{"formula": "KNaS", "sg": "Pnma, #62", "xc": "r2SCAN", "formation enthalpy [eV per atom]": -1.30}